Calculated properties

According to EAM (force field), TaPt intermetallic in Pmma has a volume of 16.7 Å³ per atom.
At the PBEsol level, a neutral interstitial boron atom in BaFe2Al9 intermetallic in P6/mmm (24 atoms per supercell, pure elements as reference) shows a formation energy of 0.94 eV.
At the r²SCAN+rVV10 level, Ti5C4O in Immm shows a volume of 10.0 Å³ per atom.
According to N12, a cadmium-on-copper substitution in silver copper oxide AgCu2O4 in C2/c (sublattice concentration 1/8) (remark: doubtful: it includes the strain energy of another functional's geometry) has a substitution energy of 0.20 eV.
At the r²SCAN level, a (10-10)-oriented surface of barium vanadium cobalt oxide BaV2CoO8 in P-3 (13.4 Å thick layer) shows a largest spin moment on one atom of 0.802 μB.
According to LDA, the (110) surface of Ti8Ir2Ga in C2/m (8.2 Å film) has a density of states within about 0.2 eV of the Fermi level of 1.170 states/eV per atom.
According to r²SCAN, Sc2ZrIn intermetallic in I-4m2 has a lattice constant a of 4.359 Å, a lattice constant c of 9.605 Å, a density of 5.386 g/cm³, a mean distance to the nearest neighbour of 3.082 Å and a shortest distance between two atoms of 3.082 Å.
According to PBEsol, ordered Hf0.125Zr0.875Si in Cm has a formation energy of -1.01 eV per atom.